Calculated properties

crystal  system  theory  remark  result
bare W(110) surface  reaction HfCl4 → HfCl3* + Cl* at a full inhibitor layer of butanethiol (bound by BuSH → C4H9* + S* + ½ H2; 2.7 per nm²), less one molecule per cell,, 1.48 nm² supercell  optB88-vdW//r2SCAN+rVV10  not checked against measurements; an unconfirmed saddle  energy of the transition state with respect to the separated reactants -2.08 eV; transition-state energy difference between the inhibited and uninhibited surfaces (inhibited − uninhibited, each at its best site) 0.36 eV
bare Ru(0001) surface  reaction HfI4 → HfI4* (between the inhibitors) at a full inhibitor layer of bis(dimethylamino)dimethylsilane (bound by SiMe2(NMe2)2 → SiC6H17N2* + ½ H2; 1.9 per nm²), 1.57 nm² supercell  rev-vdW-DF2//r2SCAN+rVV10  not checked against measurements; the inhibitors move aside, over an unknown barrier; the top may be a constrained point on the way into the layer  energy of the transition state with respect to the separated reactants 0.39 eV; barrier height measured from the adsorbed state 0.83 eV
a-Al2O3 (7.2 OH/nm²)  reaction O-H* + Ru(tmm)(CO)3 → O-Ru(CO)3(tmm·H)* (Ru(tmm)(CO)3 = tricarbonyl(trimethylenemethane)ruthenium) at a full inhibitor layer of butylphosphonic acid (bound by BuPO3H2 + OH* → PC4H10O3* + H2O; 5.4 per nm²), 1.11 nm² supercell  optB88-vdW//r2SCAN+rVV10  not checked against measurements; a structure isn't fully relaxed; from a constrained structure, not a true saddle; one patch of a glass that a learned potential made; the reference layer relaxed to a lower form; the slab has a lower form  energy of the transition state with respect to the separated reactants 13.25 eV; barrier height measured from the adsorbed state 14.00 eV; transition-state energy difference between the inhibited and uninhibited surfaces (inhibited − uninhibited, each at its best site) 12.86 eV
a-SiO2 (4.1 OH/nm²)  reaction O-[C4H12NSi]* + Mo(NtBu)2(NMe2)2 → O-Mo(NtBu)2(NMe2)* + [C4H12NSi]NMe2 (Mo(NtBu)2(NMe2)2 = bis(tert-butylimido)bis(dimethylamido)molybdenum) at a full inhibitor layer of bis(dimethylamino)dimethylsilane (bound by SiMe2(NMe2)2 + H* → SiC4H12N* + C2H7N; 2.1 per nm²), less one molecule per cell,, 1.45 nm² supercell  optB88-vdW//r2SCAN+rVV10  not checked against measurements; one patch of a glass that a learned potential made; the reference layer relaxed to a lower form; the slab has a lower form  energy of the transition state with respect to the separated reactants 0.37 eV; barrier height measured from the adsorbed state 1.64 eV; energy change of reaction from isolated reactants to adsorbed products -0.76 eV; reaction energy to the fully separated products, referenced to the separated reactants 0.41 eV
amorphous Si3N4 surface with 4.3 NH2 nm⁻² and 4.3 NH nm⁻²  reaction N-[C2H6ClSi]* + HfCl4 → N-HfCl3* + [C2H6ClSi]Cl at a full inhibitor layer of dichlorodimethylsilane (bound by SiMe2Cl2 + H* → SiC2H6Cl* + HCl; 2.6 per nm²), less one molecule per cell,, 1.16 nm² supercell  rev-vdW-DF2//r2SCAN+rVV10  not checked against measurements; an unconfirmed saddle; its edge-sharing tetrahedra may be unusually reactive; one patch of a glass that a learned potential made; the slab has a lower form  energy of the transition state with respect to the separated reactants 1.94 eV; barrier height measured from the adsorbed state 3.33 eV
bare Mo(110) surface  reaction SiH3(NiPr2) → SiH2(NiPr2)* + H* (SiH3(NiPr2) = (diisopropylamino)silane) at a full inhibitor layer of aniline (bound by aniline → C6H6N* + ½ H2; 2.6 per nm²), less one molecule per cell,, 1.54 nm² supercell  optB88-vdW//r2SCAN+rVV10  not checked against measurements; from a constrained structure, not a true saddle; the true top may be higher  energy of the transition state with respect to the separated reactants -2.92 eV; barrier height measured from the adsorbed state 0.16 eV
non-crystalline Al2SiO5  reaction Si-O + NH3 → Si-NH2 + H-O of one molecule with one Si-O bond, one typical scissile bond of 1.61 Å, first coordination shell of the attacked Si: 4 O, of the leaving O: 1 Si and 1 Al subtending 150°  PBE0-D3(BJ) on r2SCAN+rVV10 geometries  barely checked against measurements; a learned potential made the glass; other bonds change too; probably about 0.2 eV too low, to judge by coupled cluster on molecules; the search is unsure in glasses with a metal; the highest of 2 saddles; the attacked bond doesn't fully break; a higher saddle may lie on the way  energy of the transition state with respect to the separated reactants (free molecule and glass) 2.40 eV
clean (100)-oriented TiN surface  reaction MoO2Br2 → MoO2Br* + Br* at a full inhibitor layer of acetylacetone (enol) (bound by Hacac → C5H7O2* + ½ H2; 3.4 per nm²), less one molecule per cell,, 1.78 nm² supercell  rev-vdW-DF2//r2SCAN+rVV10  not checked against measurements; from a constrained structure, not a true saddle; the top may be a constrained point on the way into the layer  energy of the transition state with respect to the separated reactants -0.64 eV; transition-state energy difference between the inhibited and uninhibited surfaces (inhibited − uninhibited, each at its best site) 2.84 eV
non-crystalline GeS2  reaction Ge-S + HF → Ge-F + H-S of one molecule with one Ge-S bond, one bond selected for low ETS, r = 2.25 Å, CN(attacked Ge) = 4 S, CN(leaving S) = 2 Ge, θ(Ge–S–Ge) = 104°  rev-vdW-DF2 on r2SCAN+rVV10 geometries  barely checked against measurements; a learned potential made the glass; other bonds change too; probably about 0.2 eV too low, to judge by coupled cluster on molecules; the highest of 2 saddles; includes a lasting rearrangement of the glass; a higher saddle may lie on the way  energy of the transition state with respect to the separated reactants (free molecule and glass) 0.00 eV
amorphous SiBCN with 8% H (modelled as Si28B24N54C8H10)  reaction B-C + H2O → B-OH + H-C of one molecule with one B-C bond, at one 1.61 Å bond picked as typical, with the attacked B bonded to 2 N and 1 C, and the leaving C to 1 B and 3 Si at angles of 102°, 110° and 132° to the bond  r2SCAN on r2SCAN+rVV10 geometries  barely checked against measurements; the glass is a bond-switching model; other bonds change too; this glass's gap and easiest reactions may be those of defects; probably about 0.2 eV too low, to judge by coupled cluster on molecules; a higher saddle may lie on the way  energy of the transition state with respect to the separated reactants (free molecule and glass) 1.08 eV; ETS − E(lowest state of the molecule beside the bond) 1.55 eV
hydrogenated amorphous silicon (a-Si:H) containing 10% hydrogen (H12Si108 supercell)  reaction Si-H + H2O → Si-OH + H2 of one molecule with one Si-H bond, at one 1.5 Å bond picked for a low transition state, with the attacked Si bonded to H at 1.50, Si at 2.30, Si at 2.32 and Si at 2.32 Å, and the leaving H to 1 Si  r2SCAN+rVV10  barely checked against measurements; a learned potential made the glass; some cells of the glass have a lower form; probably about 0.2 eV too low, to judge by coupled cluster on molecules  energy of the transition state with respect to the separated reactants (free molecule and glass) 1.11 eV
disordered RuO2 layer on Ru(0001), with 3.8 OH per nm² (a model of ruthenium's native oxide)  reaction O-H* + HfCl4 → O-HfCl3* + HCl at a full inhibitor layer of acetylacetone (enol) (bound by Hacac + OH* → C5H7O2* + H2O; 2.5 per nm²), less one molecule per cell,, 1.57 nm² supercell  optB88-vdW//r2SCAN+rVV10  not checked against measurements; an unconfirmed saddle; its electronic state is in doubt; one patch of a glass that a learned potential made  energy of the transition state with respect to the separated reactants -1.81 eV; barrier height measured from the adsorbed state 0.14 eV; transition-state energy difference between the inhibited and uninhibited surfaces (inhibited − uninhibited, each at its best site) -0.91 eV
bare Cu(111) surface  reaction C5H7O2* + H2 → Hacac + H* at a full inhibitor layer of acetylacetone (enol) (bound by Hacac → C5H7O2* + ½ H2; 2.7 per nm²), 1.48 nm² supercell  rev-vdW-DF2//r2SCAN+rVV10  r2SCAN+rVV10 missed its lab check on layers' densities and losses  energy of the transition state with respect to the separated reactants 0.52 eV; highest barrier measured from an on-path minimum 0.46 eV; energy change of reaction from isolated reactants to adsorbed products 0.03 eV; reaction energy to the fully separated products, referenced to the separated reactants 0.32 eV; byproduct desorption energy, E_des 0.30 eV
native copper oxide modeled as Cu2O(100) with 5.6 bridging OH nm⁻²  reaction Ru(EtCp)2 → C14H17Ru* + H* (by C-H scission, and then H2O leaves to the gas; Ru(EtCp)2 = bis(ethylcyclopentadienyl)ruthenium) at a full inhibitor layer of ethanol (bound by EtOH + OH* → C2H5O* + H2O; 5.6 per nm²), less one molecule per cell,, 1.43 nm² supercell  HSE06-D3(BJ)//r2SCAN+rVV10  not checked against measurements; from a constrained structure, not a true saddle; the highest top is that of the by-product's leaving  energy of the transition state with respect to the separated reactants 1.32 eV; barrier height measured from the adsorbed state 2.10 eV; energy of an earlier top, at which the bonds change (relative to the separated reactants) 0.88 eV
amorphous HfO2 with 6.7 OH per nm²  reaction O-[C5H13O2Si]* + Hf(MeCp)2Me(OMe) → O-Hf(MeCp)2(OMe)* + [C5H13O2Si]Me* (Hf(MeCp)2Me(OMe) = methoxo(methyl)bis(methylcyclopentadienyl)hafnium) at a full inhibitor layer of trimethoxy(propyl)silane (bound by Si(nPr)(OMe)3 + H* → SiC5H13O2* + CH4O; 2.5 per nm²), less one molecule per cell,, 1.19 nm² cell  optB88-vdW//r2SCAN+rVV10  not checked against measurements; a spectator ligand has slipped on or left its metal; an unconfirmed saddle; one patch of a glass that a learned potential made  energy of the transition state with respect to the separated reactants 0.80 eV; barrier height measured from the adsorbed state 2.17 eV
amorphous Si52N56H16 (a model of Si-rich SiN:H at 13 at.% H concentration)  reaction Si-N + NH3 → Si-NH2 + H-N of one molecule with one Si-N bond, averaged over 3 representative bonds  PBE0-D3(BJ) on r2SCAN+rVV10 geometries  barely checked against measurements; the glass is a bond-switching model; probably about 0.2 eV too low, to judge by coupled cluster on molecules; many such bonds gave no path; at some sites the attacked bond doesn't fully break; at some sites it includes a lasting rearrangement of the glass; at some sites a higher saddle may lie on the way  energy of the transition state with respect to the separated reactants (free molecule and glass) 2.39 eV
amorphous Ta2O5  reaction Ta-O + NH3 → Ta-NH2 + H-O of one molecule with one Ta-O bond, at one 2.13 Å bond picked as typical, with the attacked Ta bonded to 6 O, and the leaving O to 3 Ta at angles of 98° and 147° to the bond  r2SCAN on r2SCAN+rVV10 geometries  barely checked against measurements; a learned potential made the glass; probably about 0.2 eV too low, to judge by coupled cluster on molecules; the search is unsure in glasses with a metal; the attacked bond doesn't fully break  energy of the transition state with respect to the separated reactants (free molecule and glass) 1.89 eV; ETS − E(lowest state of the molecule beside the bond) 1.45 eV
non-crystalline MgSiO3  reaction Si-O + HF → Si-F + H-O of one molecule with one Si-O bond, one site chosen for a low-lying TS, bond length 1.59 Å, attacked Si neighbors: 4 O, leaving O neighbors: 1 Si + 2 Mg, angles to the bond: 90°, 135°  PBE0-D3(BJ) on r2SCAN+rVV10 geometries  barely checked against measurements; a learned potential made the glass; other bonds change too; probably about 0.2 eV too low, to judge by coupled cluster on molecules; the search is unsure in glasses with a metal; the highest of 2 saddles; the attacked bond doesn't fully break; counted from a lower form of the glass  energy of the transition state with respect to the separated reactants (free molecule and glass) -0.18 eV
amorphous MoO3 slab with a surface OH density of 4.1 per nm², modeling the native oxide on molybdenum  reaction [C6H6N]* + MoCl5 → Cl* + [C6H6N]MoCl4 at a full inhibitor layer of aniline (bound by aniline + OH* → C6H6N* + H2O; 2.7 per nm²), less one molecule per cell,, 1.46 nm² supercell  r2SCAN+rVV10  not checked against measurements; a structure isn't fully relaxed; an inhibitor lifts off the surface, over an unknown barrier; from a constrained structure, not a true saddle; its electronic state is in doubt; one patch of a glass that a learned potential made  energy of the transition state with respect to the separated reactants -0.87 eV; barrier height measured from the adsorbed state 1.00 eV
glassy SiO_x at x = 1.75 (Si40O70 structural model)  reaction Si-O + NH3 → Si-NH2 + H-O of one molecule with one Si-O bond, one site picked for a low-lying product, d(Si–O) = 1.63 Å, ∠Si–O–Si = 139°, attacked Si bound to 4 O, leaving O to 2 Si  r2SCAN on r2SCAN+rVV10 geometries  barely checked against measurements; the glass is a bond-switching model; probably about 0.2 eV too low, to judge by coupled cluster on molecules  energy of the transition state with respect to the separated reactants (free molecule and glass) 0.80 eV; ETS − E(lowest state of the molecule beside the bond) 0.99 eV
a-TiO2 (4.1 OH/nm²)  reaction [C2H5O]* + Ru(tmm)(CO)3 → [C2H5O]Ru(tmm)(CO)2* + CO (Ru(tmm)(CO)3 = tricarbonyl(trimethylenemethane)ruthenium) at a full inhibitor layer of ethanol (bound by EtOH + OH* → C2H5O* + H2O; 4.1 per nm²), less one molecule per cell,, 1.46 nm² supercell  ωB97M-V//r2SCAN+rVV10  not checked against measurements; an unconfirmed saddle; one patch of a glass that a learned potential made  energy of the transition state with respect to the separated reactants 0.90 eV; barrier height measured from the adsorbed state 1.61 eV
amorphous SiO2 containing one OH for every six silicon atoms (simulated as Si36O75H6)  reaction Si-O + H2O → Si-OH + H-O of one molecule with one Si-O bond, lowest-lying among such bonds considered  r2SCAN+rVV10  barely checked against measurements; the glass is a bond-switching model; probably about 0.2 eV too low, to judge by coupled cluster on molecules  energy of the transition state with respect to the separated reactants (free molecule and glass) 0.31 eV
bare Pt(111) surface  reaction Hf(NMe2)4 → C8H23HfN4* + H* (by C-H scission; Hf(NMe2)4 = tetrakis(dimethylamido)hafnium) at a full inhibitor layer of acetylacetone (enol) (bound by Hacac → C5H7O2* + ½ H2; 2.4 per nm²), less one molecule per cell,, 1.67 nm² supercell  optB88-vdW//r2SCAN+rVV10  not checked against measurements  energy of the transition state with respect to the separated reactants -0.92 eV; barrier height measured from the adsorbed state 0.43 eV; transition-state energy difference between the inhibited and uninhibited surfaces (inhibited − uninhibited, each at its best site) 1.99 eV; energy change of reaction from isolated reactants to adsorbed products -1.49 eV
Si40O40N18C10H14 model of amorphous SiOCN with 11 at.% hydrogen  reaction Si-N + H2O → Si-OH + H-N of one molecule with one Si-N bond, one reaction site chosen for its low-lying saddle point, scissile bond 1.68 Å, target Si with a first shell of 3 O and 1 N, leaving N with 1 H and 2 Si at 118° and 125° to the scissile bond  r2SCAN on r2SCAN+rVV10 geometries  barely checked against measurements; the glass is a bond-switching model; probably about 0.2 eV too low, to judge by coupled cluster on molecules; the attacked bond doesn't fully break  energy of the transition state with respect to the separated reactants (free molecule and glass) 0.33 eV; ETS − E(lowest state of the molecule beside the bond) 0.80 eV